Simulation summary

rev-vdW-DF2//r2SCAN+rVV10 run on model native oxide of Mo: a-MoO₃, 4.1 OH nm⁻², reaction O-H* + HfCp2Cl2 → O-Hf(C5H5)Cl2* + CpH (HfCp2Cl2 = dichlorobis(cyclopentadienyl)hafnium), 1.46 nm² supercell (remark: not checked against measurements; includes a surface proton's move; one patch of a glass that a learned potential made) finished: reaction energy (from the separated reactants to the separated products) = -0.57 eV
optB88-vdW//rev-vdW-DF2 run on the reaction MoHCp(CO)2* → MoHCp(CO)* + CO* on Mo(110) (remark: this method puts whole depositions too far uphill) finished: reaction energy (each species adsorbed separately) = 0.24 eV
rev-vdW-DF2//r2SCAN+rVV10 run on bare θ-TaN(0001), ending in Ta, etch step HCl(g) → Cl (on 3 Ta) + H (on 3 Ta) (HCl breaking its H-Cl bond), 0.89 nm² surface cell (remark: not checked against measurements; its electronic state is in doubt; the surface is metastable, as it has a lower form) finished: reaction energy (from the separated reactants to the product) = -3.88 eV
RPBE//rev-vdW-DF2 run on Co(CH₂CHCH)(CO)₃(ads) → Co(CO)₃(ads) + CH₂CHCH(ads) on mixed-terminated (Co/Si) CoSi(100) (remark: this method puts whole depositions too far uphill) finished: reaction energy (each species adsorbed separately) = -1.15 eV
r2SCAN+rVV10 run on amorphous Al2O3 with 7.2 OH per nm², reaction O-[C4H12NSi]* + Mo(NtBu)2(NMe2)2 → O-Mo(NtBu)2(NMe2)* + [C4H12NSi]NMe2 (Mo(NtBu)2(NMe2)2 = bis(tert-butylimido)bis(dimethylamido)molybdenum) at a full inhibitor layer of bis(dimethylamino)dimethylsilane (bound by SiMe2(NMe2)2 + H* → SiC4H12N* + C2H7N; 1.8 per nm²), 1.11 nm² cell (remark: not checked against measurements; one patch of a glass that a learned potential made; the separated products may be too high; the slab has a lower form) finished: reaction energy (from the separated reactants to the separated products) = 0.34 eV
r2SCAN+rVV10//rev-vdW-DF2 run on RhCl₃* + Si* → RhCl₂* + SiCl* step on the (111) surface of Rh (remark: this method puts whole depositions too far uphill; the slab's lower magnetic state isn't used) finished: reaction energy (each species adsorbed separately) = -0.41 eV
r2SCAN+rVV10//rev-vdW-DF2 run on reaction CpH* → (Cp)* + H* on Ni/Si-terminated NiSi(010) (axes b < a < c) (remark: not checked against measurements) finished: reaction energy (each species adsorbed separately) = -0.06 eV
r2SCAN+rVV10//rev-vdW-DF2 run on surface reaction Ta(CH₃)₃Cl₂* + H* → Ta(CH₃)₃Cl* + HCl* on the Al-terminated Al₃Ta(110) surface (remark: this method puts whole depositions too far uphill; an adsorbed state has a lower form, perhaps behind a barrier) finished: reaction energy (each species adsorbed separately) = -0.51 eV
optB88-vdW//rev-vdW-DF2 run on CH₃C(O)CHC(O)CHO(a) → CH₃C(O)CHC(O)CO(a) + H(a) on the Cu(111) facet (remark: not checked against measurements) finished: reaction energy (each species adsorbed separately) = 0.48 eV
optB88-vdW//rev-vdW-DF2 run on reaction Ru(chd)(CO)3* → Ru(CO)3* + chd* on Ru(0001), chd: 1,3-cyclohexadiene (remark: this method puts whole depositions too far uphill) finished: reaction energy (each species adsorbed separately) = -0.60 eV
ωB97M-V//r2SCAN+rVV10 run on amorphous SiO2 with 4.1 OH per nm², reaction O-H* + HfCp(NMe2)3 → O-Hf(C5H5)(NMe2)2* + HNMe2 (HfCp(NMe2)3 = (cyclopentadienyl)tris(dimethylamido)hafnium) at a full inhibitor layer of benzotriazole (bound by benzotriazole + OH* → C6H4N3* + H2O; 2.1 per nm²), 1.45 nm² cell (remark: not checked against measurements; one patch of a glass that a learned potential made; the slab has a lower form) finished: reaction energy (from the separated reactants to the adsorbed products) = -2.07 eV, reaction energy (from the separated reactants to the separated products) = -1.59 eV
rev-vdW-DF2 run on splitting of an adsorbed O₂ molecule into 2 O adatoms on Pt(111) (remark: not checked against measurements) finished: reaction energy (each species adsorbed separately) = -1.83 eV
RPBE//rev-vdW-DF2 run on surface reaction Ta(CH₃)₃Cl₂* + H* → Ta(CH₃)₃Cl* + HCl* on the Si-terminated TaSi₂(101̄2) surface (remark: this method puts whole depositions too far uphill) finished: reaction energy (each species adsorbed separately) = 0.54 eV
RPBE//rev-vdW-DF2 run on the reaction AlBrCl* → AlCl* + Br* on Al-terminated Al3Ti(110) (remark: this method puts whole depositions too far uphill) finished: reaction energy (each species adsorbed separately) = 0.21 eV
optB88-vdW//rev-vdW-DF2 run on reaction (EtCp)* → cyclo[C(CHCH3)CHCHCHCH]* + H* on Al-terminated RuAl(100) (remark: not checked against measurements) finished: reaction energy (each species adsorbed separately) = -0.37 eV
rev-vdW-DF2//r2SCAN+rVV10 run on W(110) with a terrace F coverage of 3.5 nm⁻², etch step *WF2 + *F → WF3(g) (the W is an adatom, and takes F from the terrace), 1.13 nm² surface cell (remark: not checked against measurements) finished: reaction energy (to the adsorbed products, before desorption) = 0.90 eV, reaction energy (to the adsorbed product in its lowest form found) = 0.10 eV
rev-vdW-DF2//r2SCAN+rVV10 run on Si₀.₅Ge₀.₅(100)-(2×1), with one H on each dimer atom, etch step H(g) → H (on its neighbour Si), with the surface's Ge-Si parted (the first reaction of H• near the Ge-Si dimer bond of (*Si)2(*SiH)GeH), 1.22 nm² cell, Si site starting with one 1.49 Å bond to H and 2.38, 2.39 and 2.44 Å bonds to Ge (remark: not checked against measurements; its electronic state is in doubt; one random arrangement of the alloy) finished: reaction energy (from the separated reactants to the product) = -1.34 eV
r2SCAN+rVV10//rev-vdW-DF2 run on SiH₃CH₃* → CH₃* + SiH₃* on the Si-terminated C49-TiSi₂(021) surface (a < c < b) (remark: not checked against measurements) finished: reaction energy (each species adsorbed separately) = -1.31 eV
RPBE//r2SCAN+rVV10 run on (110) surface of NiAl with 4.3 terrace Cl per nm², etch step *NiCl + *Cl → NiCl2(g) (the Ni is an adatom, and takes Cl from the terrace), 0.92 nm² surface cell (remark: not checked against measurements) finished: reaction energy (to the adsorbed product in its lowest form found) = -0.23 eV
ωB97M-V//r2SCAN+rVV10 run on amorphous Si3N4 with 4.3 F and 4.3 NH per nm², reaction SiMe3(NMe2) → SiMe3* + NMe2* (opening one of the surface's Si-N bonds; SiMe3(NMe2) = (dimethylamino)trimethylsilane), 1.16 nm² cell (remark: not checked against measurements; its edge-sharing tetrahedra may be unusually reactive; one patch of a glass that a learned potential made; the slab has a lower form) finished: reaction energy (from the separated reactants to the adsorbed products) = -0.83 eV
r2SCAN+rVV10//rev-vdW-DF2 run on dissociation of adsorbed SiBrI₂ into SiI₂* and Br* on Si-terminated NbSi₂(101̄2) (remark: not checked against measurements; the surface itself rearranges) finished: reaction energy (each species adsorbed separately) = -0.79 eV
rev-vdW-DF2 run on TiCl₄(ads) → TiCl₃(ads) + Cl(ads) on Al-terminated γ-TiAl(110) (remark: this method puts whole depositions too far uphill) finished: reaction energy (each species adsorbed separately) = 0.47 eV
optB88-vdW//r2SCAN+rVV10 run on TiN (100), bare, reaction Ru(EtCp)2 → C14H17Ru* + H* (by C-H scission, on the surface's metal atoms; Ru(EtCp)2 = bis(ethylcyclopentadienyl)ruthenium) at a full inhibitor layer of methanethiol (bound by MeSH → CH3S* + ½ H2; 6.2 per nm²), less one molecule per cell,, 1.78 nm² supercell (remark: not checked against measurements) finished: reaction energy (from the separated reactants to the adsorbed products) = 1.24 eV
rev-vdW-DF2//r2SCAN+rVV10 run on Cl-covered Si(001)-2×1 with rebonded SB steps, reaction Ge2H6(g) + Cl* → GeH3* + GeH3Cl(g) (exchange with a surface group; the two bonds swap partners) at a surface Si atom that is rebonded to a step, 4.73 nm² cell (remark: not checked against measurements; other bonds change too; the product isn't quite the equation's) finished: reaction energy (from the separated reactants to the separated products) = 1.23 eV, reaction energy (from the separated reactants to the adsorbed products, before desorption) = 1.05 eV, desorption energy of the gaseous product = 0.18 eV